{"formula": "PtNiF2(11-20) slab", "sg": "R-3m, rhombohedral", "case": "film 4.2 angstroms in thickness", "xc": "hybrid DFT (HSE06)", "remark": "doubtful: it includes the strain energy of another functional's geometry", "surface energy [J/m2]": 0.8}
{"formula": "AgAu3In4O8", "sg": "R-3m, rhombohedral", "xc": "OFR2", "remark": "doubtful: the gap is so narrow that the bands may be inverted", "electron effective mass [m_e]": 0.76}
{"formula": "TaSn3S6Se2", "sg": "Pm, monoclinic", "xc": "HSE06+D3(BJ)", "calculated band gap [eV]": 0.0}
{"formula": "In3Ga3PAs5", "sg": "Pm, monoclinic", "case": "germanium on the indium site (next to 2 As and 2 P), 1 out of 6", "xc": "DFT (r2SCAN)", "remark": "doubtful", "substitution energy [eV]": 1.5}
{"formula": "HfCoPtIn", "sg": "R3m, rhombohedral", "case": "mercury on the indium site, 1 out of 8", "xc": "DFT (r2SCAN)", "density of states within about 0.4 eV of the Fermi level [states/eV per atom]": 0.330, "net spin moment of the cell [μB]": 0.007, "largest spin moment on one atom [μB]": 1.707}
{"formula": "In3SbTe2(10-10) slab", "sg": "P-3m1, trigonal", "case": "film 7.5 angstroms in thickness", "xc": "hybrid DFT (HSE06)", "remark": "doubtful: this k-mesh is coarse for a metal", "electron affinity [eV]": 3.8}
{"formula": "Y5Ir2Sb", "sg": "Fmmm, orthorhombic", "case": "neutral missing yttrium atom (3-fold site), 32-atom supercell, referenced to the pure elements", "xc": "DFT (r2SCAN)", "formation energy [eV]": 2.6}
{"formula": "melilite-type Be2Pr2GeO7(1 0 0) slab", "case": "film 3.8 angstroms in thickness", "xc": "hybrid DFT (HSE06)", "remark": "not the ground state", "largest spin moment on one atom [μB]": 1.902}
{"formula": "ordered Hf2.5Ti1.5CN2", "sg": "P1, triclinic", "xc": "PET-OMAD-S (machine-learned potential)", "transverse speed of sound in a polycrystal [km/s]": 3.387, "elastic Debye temperature [K]": 483.9}
{"formula": "YScGa2N4", "sg": "P2/m", "xc": "DFT-PBEsol", "calculated widest gap near the Fermi level [eV]": 1.352, "calculated gap between filled and empty levels [eV]": 1.352}
{"formula": "Ca2Ir4ZnGe3", "sg": "P-4m2", "case": "neutral Ir vacancy (site 3 of 3), 30-atom cell, from the pure elements", "xc": "PET-OMAD-S (machine-learned potential)", "formation energy [eV]": 0.6}
{"formula": "Mn2TiS4(0 1 0) slab", "sg": "C2/m, monoclinic", "case": "film 4.9 angstroms in thickness", "xc": "hybrid DFT (HSE06)", "remark": "doubtful", "calculated band gap [eV]": 0.5}